DFT results

1. SnTe (space group Fm-3m), on the lattice of GeTe: GGA-PBEsol (remark: doubtful) N(E) within ~0.2 eV of E_F 0.130 states/eV per atom
2. C2 Cr3 N1 (space group P-62m, hexagonal), +0.8% isotropic strain within the (0001) plane: GGA-PBE (remark: doubtful) N(E) within ~0.2 eV of E_F 0.405 states/eV per atom, strain energy per atom 2.077 meV atom⁻¹, mean in-plane stress σ_∥ (positive = tensile) 5.665 GPa
3. 1T-titanium(IV) telluride (space group P-3m1, trigonal), at 4 GPa: LDA N(E) within ~0.2 eV of E_F 0.481 states/eV per atom, average v_F 4.813 10⁵ m/s
4. LaRu2Cd2B (space group P4/mmm), +4.5% biaxial strain in the (001) plane: LDA N(E) within ~0.2 eV of E_F 0.502 states/eV per atom, strain energy per atom 52.19 meV atom⁻¹, mean in-plane stress σ_∥ (positive = tensile) 10.08 GPa
5. O1 V2 (space group C222, orthorhombic): GGA-PBE N(E) within ~0.2 eV of E_F 0.921 states/eV per atom, average v_F 1.838 10⁵ m/s
6. Rb1 S2 Se2 Tl1 Yb2 (space group R3m, rhombohedral), -2.4% isotropic strain within the (0001) plane: r²SCAN (remark: doubtful) N(E) within ~0.2 eV of E_F 1.450 states/eV per atom
7. MoReS4, sheet: LDA N(E) within ~0.2 eV of E_F 0.493 states/eV per atom
8. MnFePd6 (space group Fm-3m), on the lattice of MnFeNi6: GGA-PBEsol N(E) within ~0.2 eV of E_F 0.804 states/eV per atom, spin polarization near E_F 0.26 %, largest local magnetic moment (spin contribution) 3.135 Bohr magnetons